RPBE + defect scattering theory gives HfSi2 (Cmcm) (remark: not checked against measurements; may not be converged with the cell's size) a Δρ0 per at.% excess Hf, Si(4c)-vacancy-compensated, dilute limit, site with NN Si at 2.39 Å of 85.2 μΩ·cm.